DFT results

crystal; space group; system; functional; remark; result
clean Mo(110); -; "reaction [C2H5S]* + MoO2Cl2 → Cl* + [C2H5S]MoO2Cl* at a full inhibitor layer of ethanethiol (bound by EtSH → C2H5S* + ½ H2; 5.9 per nm²), in-plane cell area 1.54 nm²"; r²SCAN+rVV10; not checked against measurements; "final-state energy with products adsorbed, relative to reactants at infinite separation -1.30 eV; ΔE_rxn (separated reactants → separated products) 1.34 eV"
monoclinic HfO2; P21/c, no. 14; pair made of a Sn atom occupying a Hf lattice site and N at an interstitial site, charge +3, atom: Sn with 6 O at 1.96 to 2.34 Å and 1 N at 2.29 Å, part of the defect; HSE06 ΔSCF on r²SCAN geometries; such values missed their lab check, which had only other elements; Sn 3d core-level shift with respect to Sn_Hf in the 0 charge state 0.71 eV